Computed values

Ta3NbAs3P (space group C2, monoclinic); PBE; atomic volume: 17.2 Å3/atom